Simulation summary

DFT-PBE run on SnMoS4, sheet finished: electronic DOS in a window of about ±0.2 eV centered on the Fermi energy = 0.409 states/eV per atom
rigid-ion Morse (force field) run on Cu2ZnSnO4 in P-3m1, no. 164, +2.25% biaxial strain parallel to (0001) finished: volume = 13.7 A^3/atom